Simulation summary

Compound & Theory & Remark & Thermal conductivity at room temperature from Allen-Feldman theory [W/m-K] & Thermal diffusivity D at room temperature [mm²/s] \\
\hline
amorphous hafnium tantalum oxide (Ta/(Hf+Ta) = 0.49) & r²SCAN+rVV10 & a learned potential made the glass; this method failed its lab check; its conductivities tend to be low & 0.760 & 0.315 \\
amorphous Zr62Ti38 oxide & r²SCAN+rVV10 & a learned potential made the glass; this method failed its lab check; its conductivities tend to be low & 1.08 & 0.415 \\
amorphous Te-Se-Si (30 at.% Se and 21 at.% Si, balance Te) & r²SCAN+rVV10 & a learned potential made the glass; this method failed its lab check; its conductivities tend to be low & 0.117 & 0.103 \\
amorphous IZO (In:Zn = 81:19) & r²SCAN+rVV10 & a learned potential made the glass; this method failed its lab check; its conductivities tend to be low & 0.820 & 0.323 \\
amorphous As40Te34Se26 & r²SCAN+rVV10 & a learned potential made the glass; this method failed its lab check; its conductivities tend to be low & 0.132 & 0.104 \\
amorphous zirconium titanium barium oxide (Ti/(Zr+Ti+Ba) = 0.4, Ba/(Zr+Ti+Ba) = 0.1) & r²SCAN+rVV10 & a learned potential made the glass; this method failed its lab check; its conductivities tend to be low & 0.936 & 0.387 \\
amorphous Se-Te-Sb-Ge (17 at.% Te, 16 at.% Sb and 14 at.% Ge, balance Se) & r²SCAN+rVV10 & a learned potential made the glass; this method failed its lab check; its conductivities tend to be low & 0.137 & 0.109 \\
amorphous Se-Ge-Si (25 at.% Ge and 22 at.% Si, balance Se) & r²SCAN+rVV10 & a learned potential made the glass; this method failed its lab check; its conductivities tend to be low & 0.185 & 0.134 \\
amorphous Se-Ge-As (23 at.% Ge and 17 at.% As, balance Se) & r²SCAN+rVV10 & a learned potential made the glass; this method failed its lab check; its conductivities tend to be low & 0.149 & 0.115 \\
amorphous C-B (44 at.% B, balance C, mass density 2.501 g cm⁻³) & r²SCAN+rVV10 & a learned potential made the glass; this method failed its lab check; its conductivities tend to be low & 1.85 & 0.801 \\
amorphous tantalum titanium zirconium hafnium oxide (Ti/(Ta+Ti+Zr+Hf) = 0.27, Zr/(Ta+Ti+Zr+Hf) = 0.21, Hf/(Ta+Ti+Zr+Hf) = 0.1) & r²SCAN+rVV10 & a learned potential made the glass; this method failed its lab check; its conductivities tend to be low & 0.813 & 0.339 \\
amorphous In47Zn27Zr16Ga10 oxide & r²SCAN+rVV10 & a learned potential made the glass; this method failed its lab check; its conductivities tend to be low & 0.827 & 0.323 \\
amorphous SiZrMgON (25.6 at.% Si, 7.4 at.% Zr, 5.8 at.% Mg, 39.8 at.% O and 21.4 at.% N) & r²SCAN+rVV10 & a learned potential made the glass; this method failed its lab check; its conductivities tend to be low & 0.966 & 0.456 \\
amorphous tantalum magnesium aluminum oxide (Mg/(Ta+Mg+Al) = 0.19, Al/(Ta+Mg+Al) = 0.07) & r²SCAN+rVV10 & a learned potential made the glass; this method failed its lab check; its conductivities tend to be low & 0.728 & 0.312 \\
amorphous indium silicon oxide (In$_{0.92}$Si$_{0.08}$O$_{1.54}$) & r²SCAN+rVV10 & a learned potential made the glass; this method failed its lab check; its conductivities tend to be low & 0.735 & 0.302 \\
amorphous gallium magnesium oxide (Ga$_{0.95}$Mg$_{0.05}$O$_{1.475}$) & r²SCAN+rVV10 & a learned potential made the glass; this method failed its lab check; its conductivities tend to be low & 0.906 & 0.352 \\
amorphous Si$_{0.255}$C$_{0.745}$:H (6 at.% H, mass density 2.014 g cm⁻³) & r²SCAN+rVV10 & a learned potential made the glass; this method failed its lab check; its conductivities tend to be low & 0.933 & 0.575 \\
amorphous Te-Si (34 at.% Si, balance Te) & r²SCAN+rVV10 & a learned potential made the glass; this method failed its lab check; its conductivities tend to be low & 0.119 & 0.111 \\
amorphous S-Te-As (20 at.% Te and 7 at.% As, balance S) & r²SCAN+rVV10 & a learned potential made the glass; this method failed its lab check; its conductivities tend to be low & 0.149 & 0.113 \\
amorphous Se-In-Sn (11 at.% In and 7 at.% Sn, balance Se) & r²SCAN+rVV10 & a learned potential made the glass; this method failed its lab check; its conductivities tend to be low & 0.142 & 0.106 \\
amorphous Te-S-Ge (30 at.% S and 18 at.% Ge, balance Te) & r²SCAN+rVV10 & a learned potential made the glass; the alloy has partly unmixed; this method failed its lab check; its conductivities tend to be low & 0.133 & 0.110 \\
amorphous silicon boron aluminum oxide (B/(Si+B+Al) = 0.36, Al/(Si+B+Al) = 0.13) & r²SCAN+rVV10 & a learned potential made the glass; the cells have voids; this method failed its lab check; its conductivities tend to be low & 0.827 & 0.478 \\
amorphous HfZrON (23.7 at.% Hf, 14.5 at.% Zr, 32.8 at.% O and 29.1 at.% N) & r²SCAN+rVV10 & a learned potential made the glass; this method failed its lab check; its conductivities tend to be low & 0.840 & 0.345 \\
amorphous Se-As-Ge (37 at.% As and 24 at.% Ge, balance Se) & r²SCAN+rVV10 & a learned potential made the glass; this method failed its lab check; its conductivities tend to be low & 0.168 & 0.119 \\
amorphous Se-Te-Si (26 at.% Te and 24 at.% Si, balance Se) & r²SCAN+rVV10 & a learned potential made the glass; this method failed its lab check; its conductivities tend to be low & 0.126 & 0.110 \\
amorphous Ge8Te60S32 & r²SCAN+rVV10 & a learned potential made the glass; this method failed its lab check; its conductivities tend to be low & 0.137 & 0.114 \\
amorphous Si:H (7.1 at.% H, mass density 2.4 g cm⁻³) & r²SCAN+rVV10 & a learned potential made the glass; this method failed its lab check; its conductivities tend to be low & 0.724 & 0.408 \\
amorphous gallium indium tin zinc oxide (In/(Ga+In+Sn+Zn) = 0.29, Sn/(Ga+In+Sn+Zn) = 0.29, Zn/(Ga+In+Sn+Zn) = 0.12) & r²SCAN+rVV10 & a learned potential made the glass; this method failed its lab check; its conductivities tend to be low & 0.826 & 0.321 \\
amorphous Ti50Nb32La18 oxide & r²SCAN+rVV10 & a learned potential made the glass; this method failed its lab check; its conductivities tend to be low & 0.889 & 0.376 \\
amorphous Si$_9$N (mass density 2.528 g cm⁻³) & r²SCAN+rVV10 & a learned potential made the glass; this method failed its lab check; its conductivities tend to be low & 0.759 & 0.419 \\
amorphous carbon (mass density 2.8 g cm⁻³) & r²SCAN+rVV10 & a learned potential made the glass; this method failed its lab check; its conductivities tend to be low & 2.03 & 1.04 \\
amorphous Hf83Si17 oxide & r²SCAN+rVV10 & a learned potential made the glass; this method failed its lab check; its conductivities tend to be low & 0.778 & 0.318 \\